DFT results

We ran DFT (PBEsol) on B2 ScRu [Pm-3m] ((001) biaxial strain, ε = -1.5%) and found that its calculated band gap is 0.00 eV.

When K2Na2PBr [P4mm] is calculated with HSE06@PBE, the calculated band gap is 0.86 eV.